First-principles data

La2Pd3CuAl4 (space group P-4m2), Ni substituting for Pd (4-fold site), 1 in 12; r2SCAN; density of states within about 0.4 eV of the Fermi level 0.678 states/eV per atom
rhombohedral Pb4S3Se (space group No. 166); DD-r2SCANH; calculated widest gap near the Fermi level 0.924 eV; calculated gap between filled and empty levels 0.924 eV
LaB3O6 (space group C2/c), H substituting for O (site 1 of 3), 1 in 36; r2SCAN; net spin moment of the cell 1 μB; largest spin moment on one atom 0.146 μB
cubic BaF2; PBEsol; bulk modulus 62 GPa; vs experiment: bulk modulus = 57.6 GPa
hexagonal CoAl6Ge2 (space group No. 189); PET-OMat-S (machine-learned potential); formation energy -0.14 eV/atom
tetragonal Zr4PtCu (space group No. 97); PBEsol; lowest optical phonon at the zone centre (negative if imaginary) 105.0 cm⁻¹
hexagonal CaMg6Y2(10-10) surface (space group No. 191), film 15.6 angstroms in thickness; r2SCAN; work function 3.78 eV
Ti2Mo5CrN8 (space group P3m1), B substituting for N (site 4 of 8), 3.12% B; PBEsol; density of states within about 0.4 eV of the Fermi level 0.496 states/eV per atom; net spin moment of the cell 0.000 μB; largest spin moment on one atom 0.000 μB